Within r²SCAN+rVV10, the reaction Sn-O + NH3 → Sn-NH2 + H-O of one molecule with one Sn-O bond in SnO$_2$ in the amorphous state (pristine state, typical 2.12 Å bond, attacked Sn [6 O], leaving O [4 Sn, 95°, 100° and 117° to the bond]) (remark: a learned potential made the glass) is found to have a Bader charge of the attacked Sn of 2.58 e and a Bader charge of the leaving O of -1.32 e.